{"compound": "In5As2Sb3", "space_group": "Imm2", "method": "PBEsol", "V/N [A^3/atom]": 31.9}
{"compound": "LaCu2F6", "space_group": "C2/m, no. 12", "system": "(010) facet, 4.1 Å thick", "method": "HSE06", "IP [eV]": 4.99}
{"compound": "Hf2ZrNbN3", "space_group": "R3m, no. 160", "method": "PET-OMat-S (machine-learned potential)", "remark": "without LO-TO splitting", "highest optical phonon frequency at Γ [cm^-1]": 553}
{"compound": "Ba2SnTe3", "space_group": "P-1, no. 2", "system": "phosphorus replacing tellurium (5-fold site), on 1 of 18 sublattice sites", "method": "r²SCAN", "net magnetic moment of the simulation cell (spin only) [μB]": 1, "largest local spin magnetic moment μ_spin [μB]": 0.156}
{"compound": "Mg3Cd3Zn2S8", "space_group": "P-4, no. 81", "system": "neutral zinc self-interstitial, relative to the pure elements, supercell of 32 atoms", "method": "r²SCAN", "formation energy E_f [eV]": 2.91}
{"compound": "Rh2Pd", "space_group": "I4/mmm", "method": "PET-MAD-S 1.6 (machine-learned potential)", "lowest zone-center optical phonon frequency (negative if imaginary) [cm^-1]": 128.3}
{"compound": "Ca2Au3InGa4", "space_group": "P-4m2", "system": "neutral Ca-on-Au antisite (5-fold site), 30-atom cell", "method": "BEEF-vdW", "electronic density of states near the Fermi level (within about 0.4 eV) [states/eV per atom]": 0.409}
{"compound": "Zr2PtPdAl2", "space_group": "Amm2", "method": "HSE06", "electronic density of states near the Fermi level (within about 0.4 eV) [states/eV per atom]": 0.493}
{"compound": "BaAuIn2Ge", "space_group": "I4mm, no. 107", "system": "neutral gold monovacancy, 25-atom supercell", "method": "PBEsol", "electronic density of states near the Fermi level (within about 0.4 eV) [states/eV per atom]": 0.394}
{"compound": "Bi2In2Ga2Se9", "space_group": "C2/m", "method": "HSE06+D3", "remark": "doubtful: the cell's symmetry or starting geometry may have kept it from a lower structure", "calculated bandgap energy [eV]": 0.62}
{"compound": "Ag6Sn5", "space_group": "C2/m, no. 12", "system": "neutral tin monovacancy (4-fold site), 33-atom supercell", "method": "r²SCAN+SOC", "electronic density of states near the Fermi level (within about 0.4 eV) [states/eV per atom]": 0.343}
{"compound": "L12 Fe3Ga", "system": "lithium replacing iron, on 1 of 24 sublattice sites", "method": "PBEsol", "substitution energy [eV]": 0.42}